Calculated properties

We ran r²SCAN+rVV10 on orthorhombic PdPbO2 (space group Imma, No. 74) and found that its heat of formation is -0.97 eV atom⁻¹. When the (20-1) facet of monoclinic Be3CdS4 (space group P2_1, No. 4) is calculated with r²SCAN+rVV10, the specific surface energy is 0.69 J/m^2.